Calculated properties

Formula  Space group  Case  Method  Calculated largest energy gap near the Fermi level [eV]  Calculated energy of the lowest unoccupied state relative to the highest occupied state [eV]
BiInF6  R-3  neutral Bi-on-In antisite, 32-atom cell  DD-PBE0  7.199  7.199